DFT results

mTASK predicts that Cd4SSe2Te (Cmmm) has a calculated bandgap of 0.00 eV.
HISS gives Te2TlY (R3m) a calculated bandgap of 1.28 eV.
HSE06 hybrid DFT gives Ag5Cu3 (P4/mmm) ([110] axis strained uniaxially by +1.5%) a calculated bandgap of 0.00 eV.
HISS predicts that ordered In0.8Al0.2N (R3m) (-4.5% strain along [1-100], no Poisson relaxation) has a calculated bandgap of 1.77 eV.
HSE06 hybrid DFT predicts that InGa3P3Sb (R3m) has a calculated bandgap of 0.33 eV.
rVV10 predicts that indium monosulfide (R-3m) (under +4.5% shear between [11-20] and [0001]) has a calculated bandgap of 0.31 eV. Measurements on unstrained InS (β, orthorhombic, Pnnm) find a band gap of 2.07 eV (indirect).
HSE06 hybrid DFT predicts that CuNi4Ti (F-43m) (in the unit cell of ScNi4Cu) has a calculated bandgap of 0.00 eV.
DFT (PBEsol) gives magnesium tungstate (I4_1/a) a calculated bandgap of 2.88 eV. Measurements on MgWO4 (wolframite, P2/c) find a band gap of 4.06 eV (direct, optical absorption).
optB88-vdW gives tin sesquiselenide (R-3m) a calculated bandgap of 0.00 eV.
LDA (VWN) predicts that B2NP (P-4m2) (P = 2 GPa) has a calculated bandgap of 0.46 eV.
DD-RSH-CAM predicts that SrCdO2 (Pnma) (on the lattice of SrZnO2) has a calculated bandgap of 3.28 eV.
HSE06 hybrid DFT gives Al2Cu2S3Se (C2) ([010] axis strained uniaxially by -1%) a calculated bandgap of 2.88 eV.